Relaxed structures from a DFT study of interstitial C at the Si core of the basal 90° Shockley partial in SiC (P63mc)

They can include metastable forms and reference structures, such as a clean host or a free molecule. Learned potentials proposed many of the starting structures, and made any amorphous part.

The defect in the dipole's cell (C449Si448), relaxed in r2SCAN:
897
Lattice="19.5304 -20.1947 -1.4829 17.7455 20.1947 1.5496 0 0 12.3107" pbc="T T T"
C 7.012 -2.98 -0.085
Si 5.334 -2.254 -0.101
C 19.108 -17.969 -0.016
Si 20.905 -17.345 -0.023
C 20.988 -15.451 -0.003
C 15.699 -15.418 0.004
Si 17.471 -14.798 0.005
Si 22.78 -14.827 0
C 17.504 -12.905 0.02
C 22.817 -12.922 0.024
Si 15.742 -12.271 0.022
Si 21.045 -12.286 0.024
Si 26.391 -12.315 0.045
C 10.43 -10.414 0.024
C 15.739 -10.393 0.036
C 21.054 -10.391 0.04
Si 13.965 -9.777 0.035
Si 19.274 -9.759 0.04
Si 24.621 -9.748 0.047
C 8.648 -7.952 0.002
C 13.942 -7.899 0.05
Si 10.42 -7.357 0.035
C 31.812 -5.313 0.039
Si 6.935 -4.853 -0.034
C 33.733 -2.808 0.015
C 28.161 -2.585 0.042
Si 31.962 -2.145 0.014
C 26.4 -10.397 0.051
C 19.251 -7.862 0.056
C 24.616 -7.83 0.058
C 29.974 -7.825 0.055
Si 15.696 -7.257 0.057
Si 21.023 -7.23 0.058
Si 26.4 -7.176 0.062
C 10.412 -5.508 0.059
C 15.644 -5.374 0.078
C 20.969 -5.338 0.074
C 26.382 -5.251 0.072
Si 12.138 -4.818 0.08
Si 17.391 -4.727 0.079
Si 22.738 -4.692 0.078
Si 28.178 -4.569 0.054
C 12.083 -2.933 0.125
C 17.275 -2.835 0.098
C 22.622 -2.797 0.098
Si 15.479 -2.218 0.112
Si 20.791 -2.186 0.095
Si 26.21 -2.08 0.073
C 15.252 -0.333 0.139
C 20.569 -0.303 0.111
Si 18.764 0.323 0.109
Si 23.99 0.374 0.073
Si 10.319 -2.408 0.153
Si 13.425 0.279 0.189
C 9.896 -0.574 0.449
Si 26.831 0.663 1.044
C 8.309 -0.559 1.1
Si 7.89 -2.392 1.44
C 2.932 -0.319 1.423
Si 4.76 0.292 1.371
C 4.94 2.183 1.435
Si 6.78 2.767 1.439
Si 18.254 -17.331 1.527
C 23.66 -15.472 1.535
C 18.335 -15.439 1.541
Si 14.84 -14.774 1.545
Si 20.116 -14.811 1.54
Si 7.767 -7.351 1.535
C 7.779 -5.495 1.519
C 4.438 -2.876 1.45
Si 2.714 -2.214 1.458
Si 34.671 -2.184 1.548
C 34.884 -0.29 1.526
C 29.682 -0.178 1.506
Si 36.687 0.334 1.523
Si 31.449 0.395 1.525
C 31.604 2.286 1.541
C 26.455 2.421 1.504
Si 33.374 2.889 1.544
Si 28.199 3.048 1.535
C 6.822 4.676 1.494
Si 10.431 10.439 1.544
C 15.801 12.31 1.535
C 21.101 12.282 1.533
Si 17.585 12.932 1.53
Si 22.872 12.886 1.533
Si 12.242 12.977 1.534
C 17.645 14.825 1.513
C 22.909 14.763 1.512
Si 14.098 15.488 1.516
Si 19.436 15.452 1.505
C 19.555 17.349 1.477
Si 17.811 17.996 1.484
C 14.861 -12.891 1.558
C 20.155 -12.912 1.559
C 25.49 -12.946 1.577
Si 13.096 -12.268 1.56
Si 18.387 -12.281 1.561
Si 23.715 -12.295 1.568
C 13.09 -10.403 1.571
C 18.39 -10.392 1.576
C 23.727 -10.39 1.581
Si 11.315 -9.806 1.566
Si 16.615 -9.763 1.578
Si 21.945 -9.754 1.581
Si 27.293 -9.748 1.593
C 11.302 -7.944 1.575
C 16.589 -7.874 1.593
C 21.931 -7.848 1.595
C 27.297 -7.819 1.598
Si 13.054 -7.297 1.59
Si 18.352 -7.242 1.597
Si 23.711 -7.207 1.599
Si 29.082 -7.173 1.593
C 13.018 -5.424 1.615
C 18.294 -5.355 1.614
C 23.672 -5.304 1.612
C 29.096 -5.241 1.587
Si 9.542 -4.918 1.599
Si 14.751 -4.752 1.621
Si 20.053 -4.714 1.616
Si 30.927 -4.659 1.58
Si 25.454 -4.634 1.62
C 14.649 -2.859 1.649
C 19.932 -2.822 1.631
C 31.002 -2.758 1.563
C 25.374 -2.713 1.649
Si 18.124 -2.202 1.637
Si 23.501 -2.152 1.636
Si 29.211 -2.039 1.567
C 17.916 -0.317 1.649
Si 21.434 0.338 1.645
C 10.51 2.085 1.645
C 15.938 2.202 1.637
C 21.258 2.228 1.614
Si 12.303 2.769 1.64
Si 17.701 2.837 1.621
Si 22.997 2.873 1.603
C 12.238 4.673 1.598
C 17.616 4.726 1.596
C 22.928 4.757 1.584
C 28.192 4.887 1.556
Si 8.628 5.287 1.559
Si 14.021 5.332 1.594
Si 19.381 5.364 1.588
Si 24.673 5.423 1.576
Si 29.962 5.464 1.555
C 8.638 7.219 1.554
C 13.993 7.24 1.573
C 19.341 7.257 1.571
C 24.648 7.295 1.569
C 29.96 7.329 1.568
Si 12.205 7.865 1.567
Si 17.56 7.88 1.569
Si 22.873 7.891 1.567
Si 28.183 7.923 1.567
C 12.208 9.779 1.551
C 17.552 9.771 1.553
C 22.859 9.764 1.555
Si 15.777 10.408 1.55
Si 21.091 10.395 1.55
Si 26.399 10.38 1.561
C 9.557 -3.088 1.663
Si 12.866 -2.26 1.673
C 23.259 -0.274 1.657
Si 16.103 0.309 1.667
C 12.575 -0.377 1.755
Si 10.704 0.185 1.887
C 27.172 0.038 2.671
Si 7.492 0.206 2.748
C 5.62 -0.36 2.881
Si 6.935 -4.853 3.044
C 7.011 -2.98 2.993
Si 5.333 -2.254 2.977
Si 2.075 0.321 2.972
Si 28.902 0.514 3.033
C 7.686 2.105 2.968
C 2.244 2.213 2.993
Si 4.058 2.826 2.983
Si 5.933 5.332 3.035
C 20.29 14.806 3.048
Si 22.071 15.421 3.042
Si 16.779 15.465 3.049
C 16.897 17.363 3.028
C 19.11 -17.969 3.063
Si 20.906 -17.345 3.055
C 20.988 -15.451 3.075
C 15.695 -15.422 3.081
Si 17.468 -14.8 3.082
Si 22.78 -14.827 3.078
C 17.503 -12.906 3.097
C 22.817 -12.922 3.101
Si 15.74 -12.274 3.099
Si 21.045 -12.286 3.101
Si 26.391 -12.315 3.123
C 10.43 -10.416 3.101
C 15.738 -10.395 3.113
C 21.054 -10.391 3.116
C 26.401 -10.398 3.128
Si 13.965 -9.777 3.113
Si 19.274 -9.759 3.118
Si 24.621 -9.749 3.124
C 8.648 -7.953 3.08
C 13.941 -7.899 3.127
C 19.251 -7.863 3.133
C 24.617 -7.832 3.135
C 29.975 -7.827 3.134
Si 10.42 -7.357 3.113
Si 15.696 -7.258 3.135
Si 21.023 -7.231 3.136
Si 26.401 -7.18 3.139
C 10.412 -5.508 3.136
C 31.816 -5.318 3.119
Si 28.197 -4.594 3.135
C 33.742 -2.813 3.094
C 28.2 -2.644 3.132
Si 31.977 -2.149 3.093
C 32.27 -0.262 3.063
Si 34.055 0.349 3.072
C 34.217 2.242 3.08
C 23.894 2.253 3.139
C 29.008 2.383 3.078
Si 9.545 2.692 3.136
Si 20.363 2.849 3.15
Si 25.611 2.917 3.111
Si 30.774 2.945 3.081
C 9.529 4.626 3.116
C 14.936 4.71 3.138
C 20.28 4.735 3.128
C 25.567 4.798 3.106
C 30.817 4.819 3.092
Si 11.321 5.297 3.128
Si 16.71 5.354 3.13
Si 22.036 5.377 3.121
Si 27.309 5.466 3.099
C 11.312 7.221 3.107
C 16.672 7.252 3.111
C 21.998 7.263 3.107
C 27.298 7.327 3.104
Si 9.532 7.866 3.093
Si 14.886 7.873 3.109
Si 20.222 7.882 3.106
Si 25.524 7.911 3.104
C 9.538 9.789 3.083
C 14.883 9.773 3.092
C 20.209 9.766 3.092
C 25.513 9.771 3.1
Si 13.106 10.417 3.088
Si 18.44 10.403 3.089
Si 23.739 10.384 3.092
C 13.127 12.33 3.075
C 18.459 12.299 3.072
C 23.74 12.257 3.076
Si 14.921 12.945 3.071
Si 20.235 12.917 3.068
C 14.976 14.841 3.056
C 15.643 -5.375 3.155
C 20.969 -5.34 3.15
C 26.389 -5.258 3.152
Si 12.138 -4.819 3.157
Si 17.391 -4.728 3.156
Si 22.74 -4.694 3.153
C 12.082 -2.934 3.203
C 17.274 -2.836 3.173
C 22.626 -2.8 3.168
Si 10.319 -2.408 3.23
Si 15.479 -2.219 3.189
Si 20.796 -2.19 3.167
Si 26.279 -2.123 3.22
C 15.25 -0.334 3.214
C 20.585 -0.307 3.175
Si 18.773 0.322 3.179
Si 24.139 0.372 3.195
C 13.245 2.171 3.191
C 18.61 2.215 3.16
Si 15.018 2.818 3.171
Si 13.425 0.279 3.266
C 9.896 -0.574 3.527
C 25.992 -0.259 3.485
C 8.309 -0.559 4.178
Si 4.76 0.292 4.449
C 4.437 -2.876 4.528
Si 7.89 -2.392 4.518
Si 2.714 -2.214 4.536
C 2.932 -0.319 4.502
C 4.94 2.183 4.513
Si 6.78 2.767 4.517
C 18.009 19.892 4.543
Si 18.25 -17.332 4.605
C 23.66 -15.472 4.613
C 18.333 -15.44 4.618
Si 14.838 -14.774 4.622
Si 20.114 -14.812 4.618
C 14.86 -12.892 4.636
C 20.154 -12.913 4.636
Si 13.094 -12.271 4.636
Si 18.386 -12.282 4.639
Si 23.715 -12.296 4.645
C 13.09 -10.405 4.648
Si 11.315 -9.806 4.643
Si 7.767 -7.351 4.612
C 7.779 -5.495 4.597
C 31.013 -2.766 4.643
Si 34.674 -2.185 4.629
Si 29.226 -2.065 4.641
C 34.89 -0.291 4.613
C 29.676 -0.205 4.55
Si 36.69 0.333 4.606
Si 31.447 0.385 4.595
C 31.596 2.277 4.616
Si 33.369 2.885 4.619
Si 28.176 3.016 4.63
C 6.822 4.676 4.572
C 28.184 4.866 4.631
Si 8.629 5.287 4.637
Si 24.676 5.415 4.644
Si 29.953 5.452 4.634
C 8.638 7.219 4.632
C 19.341 7.257 4.647
C 24.649 7.289 4.64
C 29.957 7.321 4.645
Si 12.205 7.865 4.644
Si 17.56 7.879 4.646
Si 22.874 7.889 4.642
Si 28.183 7.921 4.644
C 12.208 9.778 4.629
C 17.552 9.771 4.631
C 22.859 9.762 4.632
Si 10.431 10.438 4.623
Si 15.777 10.408 4.628
Si 21.091 10.394 4.628
Si 26.399 10.379 4.638
C 15.8 12.31 4.613
C 21.101 12.282 4.611
Si 17.585 12.931 4.608
Si 22.872 12.886 4.61
Si 12.243 12.974 4.613
C 17.645 14.824 4.591
C 22.909 14.763 4.589
Si 14.102 15.484 4.594
Si 19.436 15.451 4.583
C 19.555 17.349 4.555
Si 17.812 17.995 4.562
C 25.491 -12.946 4.654
C 18.39 -10.393 4.653
C 23.727 -10.391 4.659
Si 16.615 -9.764 4.655
Si 21.943 -9.757 4.659
Si 27.293 -9.75 4.67
C 11.302 -7.945 4.652
C 16.588 -7.875 4.671
C 21.927 -7.854 4.673
C 27.298 -7.823 4.676
Si 13.054 -7.297 4.668
Si 18.352 -7.243 4.674
Si 23.706 -7.216 4.676
Si 29.083 -7.177 4.676
C 13.018 -5.424 4.692
C 18.294 -5.356 4.691
C 23.663 -5.32 4.689
C 29.1 -5.249 4.674
Si 9.542 -4.918 4.677
Si 14.751 -4.752 4.699
Si 20.052 -4.716 4.691
Si 25.444 -4.664 4.702
Si 30.931 -4.666 4.66
C 9.557 -3.088 4.741
C 14.649 -2.859 4.726
C 19.931 -2.824 4.702
C 25.35 -2.776 4.733
Si 18.123 -2.203 4.71
Si 23.496 -2.166 4.709
C 17.915 -0.318 4.716
C 23.263 -0.284 4.716
Si 16.103 0.309 4.74
Si 21.439 0.334 4.705
C 10.51 2.085 4.722
C 15.938 2.202 4.712
C 21.261 2.225 4.687
C 26.447 2.361 4.691
Si 12.303 2.769 4.717
Si 17.701 2.837 4.695
Si 23.002 2.868 4.679
C 12.238 4.673 4.675
C 17.616 4.726 4.671
C 22.93 4.753 4.659
Si 14.021 5.332 4.672
Si 19.381 5.364 4.663
C 13.993 7.24 4.65
Si 12.866 -2.26 4.751
C 12.575 -0.377 4.832
Si 10.704 0.185 4.965
Si 26.64 0.527 5.053
Si 7.492 0.206 5.826
C 5.62 -0.36 5.958
Si 28.838 0.548 6.018
C 7.686 2.104 6.046
C 19.107 -17.97 6.14
Si 20.905 -17.346 6.133
Si 6.935 -4.853 6.121
C 7.011 -2.98 6.07
Si 5.333 -2.254 6.054
C 32.248 -0.263 6.143
Si 2.075 0.321 6.052
C 2.245 2.212 6.072
Si 4.059 2.826 6.061
Si 5.933 5.332 6.113
C 18.458 12.299 6.15
Si 14.921 12.944 6.15
Si 20.235 12.917 6.146
C 14.977 14.84 6.136
C 20.29 14.807 6.126
Si 22.071 15.421 6.12
Si 16.78 15.465 6.128
C 16.898 17.362 6.108
C 20.987 -15.452 6.153
C 15.693 -15.423 6.158
Si 17.467 -14.801 6.159
Si 22.779 -14.828 6.156
C 17.502 -12.907 6.175
C 22.817 -12.922 6.179
Si 15.739 -12.275 6.177
Si 21.044 -12.287 6.179
Si 26.391 -12.316 6.201
C 10.43 -10.416 6.178
C 15.738 -10.395 6.19
C 21.053 -10.393 6.194
C 26.401 -10.399 6.206
Si 13.964 -9.778 6.19
Si 19.273 -9.76 6.195
Si 24.62 -9.751 6.202
C 8.648 -7.952 6.157
C 13.941 -7.899 6.205
C 19.249 -7.864 6.211
C 24.616 -7.836 6.213
C 29.975 -7.829 6.215
Si 10.421 -7.357 6.19
Si 15.696 -7.258 6.212
Si 21.021 -7.233 6.214
Si 26.401 -7.186 6.218
C 10.412 -5.508 6.214
C 15.643 -5.375 6.233
C 20.965 -5.342 6.227
C 26.385 -5.27 6.23
C 31.815 -5.319 6.201
Si 12.138 -4.818 6.235
Si 17.391 -4.728 6.233
Si 22.734 -4.699 6.229
Si 28.179 -4.581 6.207
C 17.274 -2.835 6.25
C 22.613 -2.805 6.239
C 33.74 -2.812 6.174
C 28.167 -2.603 6.193
Si 20.787 -2.189 6.24
Si 31.972 -2.15 6.174
C 20.567 -0.305 6.235
Si 18.763 0.322 6.247
Si 34.042 0.349 6.151
C 18.605 2.215 6.234
C 34.211 2.24 6.156
C 23.866 2.255 6.231
C 29.021 2.4 6.156
Si 9.545 2.692 6.214
Si 15.018 2.818 6.247
Si 20.358 2.849 6.222
Si 30.776 2.947 6.158
Si 25.57 2.966 6.215
C 9.529 4.626 6.194
C 14.936 4.71 6.215
C 20.278 4.736 6.203
C 25.549 4.827 6.192
C 30.818 4.82 6.169
Si 11.322 5.297 6.206
Si 16.71 5.353 6.207
Si 22.034 5.379 6.195
Si 27.305 5.464 6.174
C 11.312 7.22 6.185
C 16.672 7.252 6.188
C 21.998 7.265 6.183
C 27.298 7.324 6.181
Si 9.533 7.865 6.171
Si 14.886 7.873 6.186
Si 20.222 7.882 6.183
Si 25.522 7.908 6.179
C 9.539 9.787 6.162
C 14.883 9.772 6.17
C 20.209 9.766 6.169
C 25.512 9.77 6.176
Si 13.106 10.417 6.166
Si 18.439 10.403 6.166
Si 23.739 10.384 6.169
C 13.127 12.328 6.154
C 23.74 12.257 6.154
C 12.083 -2.933 6.281
Si 10.319 -2.408 6.308
Si 15.479 -2.219 6.266
Si 26.21 -2.09 6.276
C 15.251 -0.334 6.29
Si 13.425 0.279 6.342
Si 24.023 0.361 6.301
C 13.244 2.171 6.267
C 25.789 -0.245 6.453
C 9.896 -0.574 6.604
C 8.309 -0.559 7.255
Si 4.76 0.292 7.527
C 4.438 -2.876 7.606
Si 7.89 -2.392 7.596
Si 2.714 -2.214 7.614
C 2.933 -0.319 7.58
C 29.597 -0.185 7.605
C 4.941 2.183 7.59
Si 6.78 2.767 7.595
C 6.822 4.676 7.65
C 19.555 17.349 7.633
Si 17.812 17.995 7.641
C 18.009 19.891 7.625
Si 18.248 -17.333 7.681
C 23.66 -15.472 7.69
C 18.332 -15.441 7.695
Si 14.837 -14.775 7.7
Si 20.114 -14.812 7.695
C 14.86 -12.892 7.713
C 20.154 -12.914 7.714
C 25.49 -12.946 7.732
Si 13.094 -12.27 7.713
Si 18.386 -12.282 7.716
Si 23.714 -12.297 7.723
C 13.09 -10.404 7.725
C 18.39 -10.394 7.731
C 23.726 -10.392 7.737
Si 11.314 -9.806 7.72
Si 16.615 -9.763 7.732
Si 21.942 -9.757 7.736
Si 27.293 -9.75 7.749
C 11.302 -7.944 7.73
C 16.588 -7.874 7.748
Si 7.767 -7.351 7.69
Si 13.054 -7.297 7.745
C 7.78 -5.495 7.674
C 29.091 -5.235 7.747
Si 30.922 -4.657 7.736
C 30.992 -2.756 7.718
Si 34.668 -2.184 7.708
Si 29.197 -2.045 7.708
C 34.877 -0.29 7.693
Si 36.683 0.333 7.684
Si 31.395 0.39 7.662
C 31.591 2.277 7.692
Si 33.364 2.883 7.696
Si 28.17 3.017 7.702
C 17.615 4.726 7.748
C 22.919 4.762 7.738
C 28.18 4.867 7.708
Si 8.629 5.287 7.715
Si 14.022 5.332 7.749
Si 19.379 5.365 7.74
Si 24.663 5.431 7.726
Si 29.951 5.451 7.71
C 8.638 7.219 7.709
C 13.994 7.239 7.728
C 19.34 7.257 7.724
C 24.644 7.3 7.72
C 29.956 7.321 7.722
Si 12.206 7.864 7.722
Si 17.56 7.879 7.724
Si 22.87 7.894 7.72
Si 28.182 7.921 7.721
C 12.208 9.778 7.707
C 17.551 9.771 7.708
C 22.857 9.765 7.71
Si 10.431 10.437 7.702
Si 15.777 10.408 7.706
Si 21.089 10.396 7.705
Si 26.398 10.379 7.715
C 15.8 12.31 7.691
C 21.1 12.283 7.688
Si 17.585 12.932 7.686
Si 22.872 12.886 7.688
Si 12.243 12.974 7.693
C 17.645 14.824 7.669
C 22.909 14.763 7.667
Si 14.101 15.485 7.674
Si 19.436 15.451 7.661
C 21.925 -7.855 7.75
C 27.297 -7.824 7.755
Si 18.351 -7.243 7.752
Si 23.704 -7.216 7.753
Si 29.079 -7.171 7.752
C 13.019 -5.423 7.77
C 18.293 -5.355 7.769
C 23.658 -5.32 7.766
Si 9.542 -4.918 7.754
Si 14.752 -4.751 7.776
Si 20.051 -4.715 7.769
Si 25.437 -4.663 7.77
C 9.557 -3.088 7.818
C 14.651 -2.858 7.805
C 19.928 -2.822 7.78
C 25.328 -2.775 7.791
Si 12.867 -2.26 7.829
Si 18.121 -2.201 7.788
Si 23.464 -2.164 7.784
C 17.911 -0.316 7.792
C 23.144 -0.289 7.795
Si 16.101 0.309 7.817
Si 21.376 0.335 7.784
C 10.51 2.085 7.8
C 15.936 2.202 7.789
C 21.238 2.229 7.767
C 26.43 2.383 7.754
Si 12.304 2.769 7.795
Si 17.698 2.837 7.772
Si 22.976 2.878 7.758
C 12.238 4.672 7.753
C 12.577 -0.377 7.91
Si 10.705 0.185 8.043
Si 26.575 0.527 7.971
Si 7.493 0.206 8.904
C 5.621 -0.361 9.036
C 7.012 -2.98 9.148
Si 5.334 -2.254 9.132
Si 2.075 0.321 9.128
Si 28.751 0.549 9.118
C 7.687 2.104 9.124
C 2.244 2.212 9.149
Si 4.058 2.825 9.138
C 19.106 -17.969 9.217
Si 20.904 -17.346 9.21
C 20.987 -15.451 9.23
C 15.696 -15.421 9.236
Si 17.468 -14.799 9.236
Si 22.779 -14.828 9.233
C 8.648 -7.952 9.235
Si 6.935 -4.853 9.199
C 32.206 -0.257 9.218
Si 34.022 0.352 9.227
C 34.209 2.241 9.232
C 29.01 2.396 9.227
Si 30.769 2.943 9.232
C 30.815 4.818 9.247
Si 5.933 5.332 9.191
Si 9.533 7.865 9.249
C 9.539 9.787 9.24
C 14.883 9.773 9.248
C 20.208 9.767 9.247
Si 13.106 10.417 9.244
Si 18.439 10.404 9.244
Si 23.738 10.386 9.247
C 13.127 12.329 9.234
C 18.458 12.299 9.228
C 23.74 12.259 9.231
Si 14.921 12.945 9.228
Si 20.235 12.918 9.224
C 14.976 14.842 9.215
C 20.29 14.807 9.204
Si 22.071 15.421 9.197
Si 16.779 15.466 9.206
C 16.895 17.364 9.186
C 17.504 -12.906 9.252
C 22.817 -12.922 9.257
Si 15.741 -12.272 9.253
Si 21.044 -12.287 9.256
Si 26.391 -12.315 9.279
C 10.43 -10.414 9.256
C 15.738 -10.393 9.267
C 21.053 -10.392 9.272
C 26.4 -10.398 9.284
Si 13.965 -9.776 9.267
Si 19.273 -9.76 9.273
Si 24.62 -9.75 9.28
C 13.942 -7.898 9.282
C 19.249 -7.864 9.288
C 24.615 -7.834 9.291
C 29.973 -7.823 9.291
Si 10.421 -7.357 9.268
Si 15.697 -7.257 9.29
Si 21.02 -7.233 9.291
Si 26.399 -7.183 9.294
C 10.412 -5.508 9.292
C 15.644 -5.374 9.311
C 20.963 -5.341 9.306
C 26.38 -5.264 9.303
C 31.81 -5.312 9.277
Si 12.139 -4.818 9.313
Si 17.391 -4.726 9.312
Si 22.732 -4.699 9.308
Si 28.172 -4.571 9.283
C 17.276 -2.833 9.329
C 22.605 -2.806 9.322
C 33.728 -2.807 9.25
C 28.151 -2.589 9.268
Si 15.48 -2.218 9.345
Si 20.779 -2.187 9.322
Si 26.182 -2.09 9.32
Si 31.955 -2.146 9.25
C 20.538 -0.304 9.326
Si 18.749 0.322 9.332
Si 23.945 0.362 9.333
C 13.245 2.171 9.346
C 18.596 2.216 9.315
C 23.852 2.261 9.298
Si 9.546 2.692 9.292
Si 15.019 2.818 9.326
Si 20.346 2.853 9.303
Si 25.561 2.975 9.274
C 9.53 4.626 9.271
C 14.936 4.71 9.293
C 20.272 4.739 9.283
C 25.543 4.834 9.267
Si 11.322 5.296 9.284
Si 16.711 5.353 9.285
Si 22.026 5.384 9.274
Si 27.303 5.466 9.251
C 11.312 7.22 9.263
C 16.673 7.252 9.266
C 21.995 7.269 9.261
C 27.296 7.327 9.258
Si 14.886 7.873 9.264
Si 20.219 7.884 9.261
Si 25.521 7.915 9.257
C 25.512 9.774 9.254
C 12.083 -2.933 9.358
Si 10.32 -2.408 9.386
C 15.254 -0.333 9.37
C 25.679 -0.259 9.351
Si 13.426 0.279 9.421
C 9.897 -0.574 9.682
C 8.309 -0.559 10.333
Si 4.76 0.292 10.604
C 4.438 -2.876 10.683
Si 7.89 -2.392 10.673
Si 2.714 -2.214 10.691
C 2.933 -0.319 10.656
C 29.543 -0.164 10.722
C 4.94 2.183 10.668
Si 6.78 2.767 10.673
C 6.822 4.676 10.728
C 17.645 14.825 10.747
C 22.909 14.763 10.744
Si 19.436 15.452 10.739
C 19.555 17.349 10.711
Si 17.811 17.996 10.718
C 18.008 19.891 10.7
Si 18.25 -17.331 10.759
C 23.66 -15.472 10.768
C 18.333 -15.439 10.773
Si 14.847 -14.764 10.777
Si 20.115 -14.812 10.773
C 14.865 -12.884 10.791
C 20.154 -12.913 10.792
C 25.49 -12.946 10.81
Si 13.097 -12.267 10.79
Si 18.387 -12.281 10.794
Si 23.714 -12.296 10.801
C 13.09 -10.402 10.802
C 18.39 -10.393 10.809
C 23.726 -10.39 10.815
Si 11.315 -9.805 10.798
Si 16.615 -9.763 10.81
Si 21.943 -9.756 10.814
Si 27.292 -9.747 10.827
C 11.302 -7.944 10.808
C 16.588 -7.873 10.826
C 21.926 -7.853 10.828
C 27.296 -7.819 10.832
Si 7.767 -7.351 10.768
Si 13.054 -7.297 10.823
Si 18.352 -7.242 10.83
Si 23.704 -7.213 10.831
Si 29.078 -7.167 10.828
C 7.78 -5.495 10.752
C 13.019 -5.423 10.848
C 18.294 -5.354 10.847
C 23.659 -5.316 10.844
C 29.088 -5.229 10.823
Si 9.542 -4.918 10.832
Si 20.053 -4.713 10.849
Si 25.438 -4.656 10.844
Si 30.918 -4.651 10.813
C 30.982 -2.745 10.796
Si 34.667 -2.183 10.782
Si 29.179 -2.036 10.796
C 34.876 -0.29 10.761
Si 36.683 0.334 10.757
Si 31.382 0.401 10.752
Si 26.495 0.514 10.779
C 21.235 2.231 10.843
C 31.595 2.285 10.768
C 26.437 2.377 10.803
Si 22.971 2.883 10.83
Si 33.368 2.885 10.772
Si 28.183 3.018 10.773
C 12.238 4.672 10.831
C 17.615 4.726 10.829
C 22.917 4.766 10.814
C 28.181 4.868 10.786
Si 8.629 5.287 10.792
Si 14.022 5.332 10.827
Si 19.379 5.365 10.821
Si 24.657 5.444 10.798
Si 29.954 5.454 10.788
C 8.638 7.219 10.787
C 13.993 7.24 10.806
C 19.341 7.258 10.804
C 24.641 7.309 10.796
C 29.957 7.323 10.8
Si 12.205 7.865 10.8
Si 17.56 7.88 10.802
Si 22.868 7.897 10.798
Si 28.182 7.924 10.798
C 12.207 9.779 10.785
C 17.551 9.771 10.786
C 22.856 9.768 10.788
Si 10.43 10.439 10.779
Si 15.777 10.408 10.784
Si 21.089 10.397 10.783
Si 26.398 10.38 10.794
C 15.801 12.31 10.769
C 21.1 12.283 10.766
Si 17.585 12.932 10.764
Si 22.872 12.886 10.766
Si 12.242 12.978 10.77
Si 14.096 15.488 10.751
Si 14.752 -4.751 10.854
C 9.557 -3.088 10.896
C 14.651 -2.858 10.882
C 19.931 -2.82 10.865
C 25.331 -2.767 10.861
Si 12.867 -2.26 10.906
Si 18.122 -2.2 10.87
Si 23.465 -2.158 10.86
C 17.913 -0.315 10.882
C 23.139 -0.283 10.871
Si 16.102 0.309 10.901
Si 21.372 0.336 10.865
C 10.51 2.085 10.878
C 15.936 2.202 10.87
Si 12.304 2.769 10.873
Si 17.698 2.838 10.854
C 12.577 -0.377 10.988
Si 10.705 0.185 11.12
Si 7.492 0.206 11.981
C 5.62 -0.36 12.114
Si 2.074 0.321 12.204
C 7.687 2.104 12.201
C 2.244 2.213 12.226
Si 4.058 2.826 12.215
C 25.724 -0.253 12.283
C 32.233 -0.256 12.285
Si 34.036 0.352 12.297
Si 28.885 0.606 12.306
C 34.211 2.243 12.31
C 29.06 2.451 12.304
Si 25.557 3.006 12.322
Si 30.803 2.974 12.31
C 9.529 4.626 12.349
C 30.832 4.839 12.326
C 25.543 4.853 12.328
Si 5.932 5.332 12.268
Si 27.307 5.472 12.327
C 11.312 7.22 12.34
C 16.672 7.252 12.344
C 21.998 7.267 12.341
C 27.298 7.33 12.336
Si 9.532 7.865 12.326
Si 14.886 7.873 12.342
Si 20.221 7.883 12.34
Si 25.521 7.912 12.337
C 9.538 9.788 12.317
C 14.883 9.773 12.325
C 20.208 9.767 12.325
C 25.512 9.772 12.333
Si 13.106 10.418 12.321
Si 18.439 10.403 12.322
Si 23.739 10.385 12.325
C 13.127 12.33 12.309
C 18.458 12.299 12.305
C 23.74 12.258 12.309
Si 14.92 12.946 12.305
Si 20.235 12.918 12.302
C 14.975 14.843 12.29
C 20.29 14.807 12.281
Si 22.071 15.421 12.275
Si 16.778 15.466 12.283
C 16.894 17.364 12.262
C 13.245 2.171 12.424
C 18.604 2.215 12.396
C 23.862 2.268 12.363
Si 9.545 2.692 12.369
Si 15.019 2.818 12.405
Si 20.355 2.851 12.385
C 14.936 4.71 12.372
C 20.277 4.737 12.364
Si 11.322 5.297 12.361
Si 16.71 5.354 12.364
Si 22.032 5.382 12.355
C 18.008 19.892 13.775
